Calculated properties

Task: estimate the HSE06 result for a complex of a lanthanum dopant on an aluminum site and a magnesium dopant on an aluminum site in α-Al$_{2}$O$_{3}$ (q = 0, S = 1/2, approximately C1 symmetry).
Answer: net spin on all the Al atoms -0.01 electrons, net spin on all the La atoms 0.03 electrons, net spin on all the Mg atoms 0.00 electrons and net spin on all the O atoms 0.98 electrons